{"compound": "Hf₃SiO₈", "space_group": "P-43m", "method": "r2SCAN", "ε_misfit on GaN(0001) (best match with symmetry retained) [%]": 9.9, "minimal coincident interface area (MCIA) with GaN(0001) at 2% tolerance [Å²]": 167, "misfit strain for the best simple symmetry-preserving match to GaN(0001) [%]": 9.9, "ε_misfit on GaN(0001) (best simple lattice match) [%]": 9.9}